When alpha-Ta2C (space group #164) (-3.6% isotropic strain within the (0001) plane) is calculated with PBEsol (remark: doubtful), the mean carrier speed at the Fermi energy is 3.929 10⁵ m/s.
When zinc-blende ZnS (+0.8% isotropic strain within the (001) plane) is calculated with GW (G₀W₀@PBE), the calculated minimum direct energy gap is 3.313 eV. Experimentally, unstrained ZnS (β, F-43m) has a band gap of 3.66 eV.
When rhombohedral B4C3 (space group #166) is calculated with PBEsol, the theoretical density is 2.997 g cm⁻³, the nearest-neighbor distance averaged over all atoms is 1.613 angstrom, the a-axis lattice constant is 2.704 angstrom, the lattice parameter c is 20.80 angstrom and the avg. NN distance at the B site (4 neighbors) is 1.684 angstrom.
When Ge (at 1 GPa) is calculated with PBE (remark: doubtful: the gap is so narrow that the bands may be crossed or inverted), the calculated energy gap is 0.10 eV.
When hcp Zn (space group P63/mmc) is calculated with PBEsol, the electronic DOS in a window of about ±0.4 eV centered on the Fermi energy is 0.222 states/eV per atom and the frequency of the highest optical mode at Γ in the computed cell is 217.9 1/cm.
When rhombohedral ZnSiN2 (space group #166) (-1% isotropic strain within the (11-20) plane) is calculated with PBEsol, the bulk modulus K is 271 GPa.
We ran SevenNet-0 (machine-learned potential) on SnZnO2 (space group I-42d) and found that its formation energy per atom is -1.12 eV/atom.
We ran PET-OMAD-S (machine-learned potential) on tetragonal TiSiSe (space group #129) and found that its bulk modulus K is 117 GPa.